DFT results

C4H2S4 (space group P1, #1); r²SCAN+D4; magnetic moment per atom 0.00 μB/atom
VMgF4 (space group Cmmm, #65); r²SCAN+U; magnetic moment per atom 0.00 μB/atom
Fe2Sr3O5Cl2 (space group I4/mmm, #139); r²SCAN+U+rVV10; magnetic moment per atom 0.00 μB/atom
K2AgCuF6 (space group P21/m); r2SCAN; magnetic moment per atom 0.11 μB/atom
FeAgRb2Cl6 (space group Fm-3m, #225); r²SCAN+U; magnetic moment per atom 0.00 μB/atom
Ga3La2Si (space group P6/mmm, #191); r2SCAN; magnetic moment per atom 0.00 μB/atom
CsZn4As3 (space group P4/mmm); PBE; magnetic moment per atom 0.00 μB/atom
TiMn3O2N2 (space group Pmn21, #31); r²SCAN+rVV10; magnetic moment per atom 0.00 μB/atom